Calculated properties

- AgAu3Ba2Zn4 (No. 115): r2SCAN meta-GGA minimum gold–zinc bond distance d_min 2.65 Å, minimum silver–zinc bond distance d_min 2.66 Å, minimum barium–silver bond distance d_min 3.46 Å